Calculated properties

When NbTaSe in I4mm, #107 is calculated with LDA (remark: doubtful: it includes the strain energy of another functional's geometry), the energy relative to the P4mm ordering with 54% unlike pairs is -15.60 meV atom⁻¹.